Simulation summary

We ran r2SCAN+rVV10 on pseudomorphic platinum on rhodium (110) (2 ML coverage) (remark: the slab's magnetism may be an artefact) and found that its work function is 5.41 eV, its minimum interatomic distance between the first monolayer and substrate Rh is 2.72 Å, its Bader charge per atom in the first layer is -0.09 e, its size of the outermost atomic layer's Hirshfeld spin moment, per atom is 0.01 Bohr magnetons and its surface-layer d-band centre with respect to the Fermi level is -2.33 eV.
We ran r2SCAN+rVV10 on pseudomorphic cobalt on vanadium (100) (2 ML coverage) (remark: the slab's magnetism may be an artefact) and found that its work function is 4.34 eV, its minimum interatomic distance between the first monolayer and substrate V is 2.53 Å, its Bader charge per atom in the first layer is -0.52 e, its size of the outermost atomic layer's Hirshfeld spin moment, per atom is 1.99 Bohr magnetons and its surface-layer d-band centre with respect to the Fermi level is -1.93 eV.
We ran RPBE on rescaled PBEsol geometries on a freestanding (111) thin film (t = 1.22 nm) of CoAl (cobalt monoaluminide) (space group Pm-3m) (15-layer slab, Al-terminated on both sides) (remark: this method missed its lab check on elements' work functions) and found that its work function is 4.47 eV.
When an adlayer of CH3CH(CH3)O on Al-terminated Al3Ti(110) (1.4 nm² cell) is calculated with rev-vdW-DF2 (remark: the surface itself rearranges; at best metastable in rev-vdW-DF2; may be far too high, as forms that rebuild the surface were set aside), the work function for an areal density of 7.1 adsorbates per nm² is 2.85 eV and the mean Bader charge per adsorbate at 7.1 per nm² is -0.94 e.
When pseudomorphic rhenium on copper (111) (2 ML coverage) is calculated with r2SCAN+rVV10, the work function is 5.25 eV, the minimum interatomic distance between the first monolayer and substrate Cu is 2.71 Å, the Bader charge per atom in the first layer is 0.05 e, the size of the outermost atomic layer's Hirshfeld spin moment, per atom is 0.00 Bohr magnetons and the surface-layer d-band centre with respect to the Fermi level is -1.19 eV.
When initially bare Al(110), after adsorbing 17.8 H per nm² (0.90 nm² cell) is calculated with rev-vdW-DF2//r2SCAN+rVV10 (remark: a rebuilt layer, which a real surface needn't reach; r2SCAN+rVV10 missed its lab check on level shifts), the work function is 4.18 eV and the work-function difference, modified minus unmodified surface is -0.08 eV.
We ran rev-vdW-DF2 on CHC adsorbed on Ir(111) (1.03 nm² of surface per periodic cell) (remark: the surface itself rearranges) and found that its work function for an areal density of 4.8 adsorbates per nm² is 4.45 eV, its mean Bader charge per adsorbate at 4.8 per nm² is -0.47 e, its work function for an areal density of 5.8 adsorbates per nm² is 4.25 eV, its mean Bader charge per adsorbate at 5.8 per nm² is -0.47 e, its work function for an areal density of 6.8 adsorbates per nm² is 4.31 eV and its mean Bader charge per adsorbate at 6.8 per nm² is -0.43 e.
We ran RPBE on rescaled r2SCAN geometries on a free-standing 0.46 nm diameter [100] nanowire of Ag (space group Fm-3m) (4 atoms per repeat) (remark: this method missed its lab check on elements' work functions) and found that its work function is 4.10 eV.